Computed values

DFT-PBEsol gives Ti₂ZnN MAX phase a resistivity anisotropy ρ_max/ρ_min of 1.72, a lowest principal resistivity ρ_min at 300 K (phonon scattering only) of 27.22 uOhm cm, a square-wire resistivity ρ (w = 8 nm, T = 300 K) of 39.7 uOhm cm, an electron mean free time in the Drude model at 300 K of 11.4 fs, an unscreened plasma energy ħω_p calculated with the PBEsol functional of 3.68 eV and a Ziman resistivity ρe-ph at T = 77 K of 4.46 uOhm cm.

DFT (r2SCAN) predicts that TiBeB in #74 has a formation energy from the elements of -0.64 eV atom⁻¹.

DFT (r2SCAN) predicts that Pd₂CuZn in #225 has a K0 of 170 GPa.

r2SCAN+rVV10 predicts that TlAsO3 in R-3 has a m*_DOS,e of 3.31 m_0, an effective electron mass mn* in the direction of lowest mass of 0.64 m_0, an electron effective mass in the heaviest direction of 3.93 m_0, an energy of the next band above the CBM at the same k-point, relative to the CBM of 1.41 eV, a hole DOS mass of 0.60 m_0 and a hole effective mass in the lightest direction of 0.28 m_0.

DFT (r2SCAN) gives YCo2B2C in I4/mmm an average volume per atom of 10.7 Å^3/atom.

RPBE predicts that Ti₄O₅ in #87 (compare: mixture) has a RPBE equilibrium volume of 10.45 Å^3/atom and a formation energy computed using the RPBE functional of -2.497 eV atom⁻¹.

DFT (r2SCAN) gives ZrBrCl in #12 a hole DOS mass of 1.85 m_0, an energy separation between the highest and second-highest valence bands at the VBM k-point of 0.51 eV, a smallest separation ΔE_min to the next band for near-edge hole states of 0.30 eV, a contrast between electron and hole directions of 11.6 and an average effective mass of the heavier carrier of 1.24 m_0.

DFT (r2SCAN) gives Ti₃P₂H₂ in #166 a formation energy from the elements of -0.93 eV atom⁻¹.

DFT (r2SCAN) predicts that Ta₂Be₃B in #25 has a magnetization M of 0.00 Bohr magnetons per atom.

r2SCAN+rVV10 gives LiTiNSe in #59 an average volume per atom of 14.3 Å^3/atom.

DFT (r2SCAN) predicts that CaSc₃O₄ in #221 has an average volume per atom of 11.6 Å^3/atom.

DFT (r2SCAN) gives LaRhGeO in P4/nmm a calculated density of 7.38 g/cm^3, an E_hull (compound itself excluded from the hull) of -47 meV per atom and an electronic density of states at the Fermi level N(EF) of 0.25 per eV per atom.

DFT (r2SCAN) gives K₂Cd₂SnSb in #99 a r2SCAN square-wire resistivity ρ (w = 8 nm, T = 300 K) of 27.6 uOhm cm.

r2SCAN+D3 gives NaNH2 in C2/c a calculated density of 1.67 g/cm^3. In the lab, NaNH2 (orthorhombic, Fddd) shows a density of 1.39 g/cm³.

Boltzmann equation in r2SCAN predicts that Li2BeSiO4 in I-42m (temperature: 300) has an average lattice thermal conductivity at 300 K from the Boltzmann transport equation with r2SCAN of 54.94 W m⁻¹ K⁻¹, a r2SCAN phonon thermal conductivity κph in the direction of poorest heat conduction at 300 K of 29.06 W m⁻¹ K⁻¹, a κL,max/κL,min (r2SCAN, 300 K) of 2.3, a mean relative phonon linewidth at 300 K (r2SCAN) of 0.5 % and a ratio of coherence conductivity κc to total lattice thermal conductivity κL at 300 K (BTE with the r2SCAN functional) of 1 %.

DFT (r2SCAN) gives Na₂ZnTiO₄ in #13 a magnetization M of 0.00 Bohr magnetons per atom.

DFT (r2SCAN) predicts that ZrVGa in Cmcm has a formation energy from the elements of -0.41 eV atom⁻¹.

PBEsol, for the best-conducting or the mean polarisation gives LiMgHg5 in P4/mmm (wavelength: 250, thickness: 10) an energy of the lowest-lying plasmon mode for the most conducting or the mean polarization of 8.49 eV.

anisotropic Eliashberg theory in PBEsol gives CsCl-type MgTl a Tc obtained by solving the anisotropic Eliashberg equations of 1.7 K. Experiment gives it a superconducting temperature of 2.7 K (half of normal resistance lost).

DFT (r2SCAN) predicts that ThCr2Si2-type LaNi₂As₂ has an average volume per atom of 17.4 Å^3/atom.

anisotropic Eliashberg theory in r2SCAN gives Nb₆ZnTe in #200 an anisotropic Eliashberg Tc (r2SCAN) of 12.1 K.

DFT-PBEsol predicts that SrAlTcO6 in F-43m has a calculated Eg (direct) of 0.60 eV.

DFT-PBEsol predicts that MgAgZn in #74 has an average volume per atom of 17.1 Å^3/atom.

a learned potential, Reuss's bound at 300 K, on a structure that the potential relaxed and DFT didn't gives monoclinic LiMnO₂ a bulk modulus in the Reuss approximation at 300 K computed with a machine-learned force field of 91.2 GPa.